DFT results

Crystal & Symmetry & Case & Functional & Remark & Result \\
\hline
HfTiCN & P4mm & substitutional vanadium impurity at the Ti site (next to 5 C and 1 N), 1/12 substitution & HSE & - & density of states within about 0.4 eV of the Fermi energy 0.229 states/eV per atom \\
AlGa$_{4}$In$_{3}$As$_{8}$ & Amm2 & neutral H interstitial, pure-element reservoirs, 32-atom supercell & GGA-PBEsol & doubtful & energy of formation 1.39 eV \\
Ga$_{2}$Pt$_{7}$Ba$_{3}$ & C2/m & - & HSE & doubtful: it includes the strain energy of another functional's geometry & E$_{f}$ -0.92 eV atom⁻¹ \\
Ca2Cu2Sn & C2/c & (010) surface, 11.2 Å film & r²SCAN & - & ⟨d$_{NN}$⟩ 2.695 Å; film thickness (nucleus to nucleus) 9.579 Å; closest atom–atom distance 2.392 Å \\
In$_{2}$S$_{3}$ & I4$_{1}$/amd & substitutional Ga impurity at the In site (site 1 of 3), 1/16 substitution & GGA-PBEsol & - & substitution energy E$_{sub}$ 0.06 eV \\
InGaAl2O6 & C2/c & (001) surface, 5.2 Å film & HSE12s+SOC & doubtful: it includes the strain energy of another functional's geometry & specific surface energy 1.20 J/m^2 \\
Al$_{2}$CuPt$_{2}$ & P4/mbm & substitutional Au impurity at the Pt site, 1/12 substitution & r²SCAN & - & substitution energy E$_{sub}$ 1.55 eV \\
InLaCa$_{2}$SeS$_{3}$ & Pm & - & r²SCAN & - & E$_{f}$ -1.95 eV atom⁻¹ \\
LaBaAs & Fmmm & - & HSEsol & - & computed band gap E$_{g}$ 0.00 eV \\
Al$_{5}$GaP$_{6}$ & P-4m2 & neutral Ga-on-Al antisite defect (site 3 of 3), 48 atoms per supercell & r²SCAN & - & mean radial shift ⟨Δr⟩ of the defect's first neighbours (negative if inward) -0.001 Å; maximum atomic displacement in the host lattice 0.004 Å \\
HgCd$_{3}$S$_{2}$Te$_{2}$ & P3m1 & (11-20) surface plane, film thickness 6.5 Å & BEEF-vdW & - & E$_{vac}$ − E$_{CBM}$ 4.24 eV \\
HgMgO$_{2}$ & C2/c & (0 0 1) surface plane, film thickness 10.7 Å & HISS & - & ionization energy 7.08 eV \\
CrLaF$_{6}$ & Fm-3m & - & PET-OMat-S (machine-learned potential) & - & lowest zone-center optical phonon frequency (negative if imaginary) 28.34 cm-1 \\
CuPbF$_{4}$ & C2/m & (0 1 0) surface plane, film thickness 5.7 Å & GGA-PBEsol & doubtful: the cells may differ in a second way, such as a distortion that only some of them made, so their differences needn't come from the stated change & specific surface energy 0.31 J/m^2 \\
Ni$_{5}$TiAs & P4/mmm & neutral Ti vacancy, pure-element reservoirs, 28-atom supercell & GGA-PBEsol & - & energy of formation 3.22 eV \\
Zn$_{3}$Hg$_{2}$Se$_{3}$Te$_{2}$ & R3m & (11-20) surface plane, film thickness 6.3 Å & GGA-PBEsol & - & computed band gap E$_{g}$ 1.25 eV \\
WNb$_{2}$HfN$_{2}$ & P4mm & - & r²SCAN & - & lattice parameter along the a axis 3.117 Å; cell length c 8.241 Å \\
Al$_{2}$Ga$_{3}$P$_{2}$Sb$_{3}$ & R3m & - & HSE & doubtful & computed band gap E$_{g}$ 0.25 eV \\
α-CaB$_{2}$H$_{8}$ & Fddd & neutral native Ca interstitial, 44 atoms per supercell & r²SCAN & - & maximum atomic displacement in the host lattice 0.288 Å \\
CaSrGe & P31m & substitutional Zr impurity at the Sr site, 1/9 substitution & SevenNet-l3i5 (machine-learned potential) & - & substitution energy E$_{sub}$ 1.09 eV \\
GaY$_{2}$Te & Cmcm & - & GGA-PBEsol & - & E$_{f}$ -1.09 eV atom⁻¹ \\
Ni$_{4}$Pd$_{4}$Rh & I4/mmm & (1 1 0) surface plane, film thickness 11.2 Å & GGA-PBEsol & - & specific surface energy 1.94 J/m^2 \\
NbZr$_{3}$C$_{2}$N$_{2}$ & P-6m2 & neutral C vacancy, pure-element reservoirs, 32-atom supercell & r²SCAN & - & energy of formation 0.97 eV \\
ZnV$_{2}$N & R-3m & - & HSE & doubtful: it includes the strain energy of another functional's geometry & E$_{f}$ -0.68 eV atom⁻¹ \\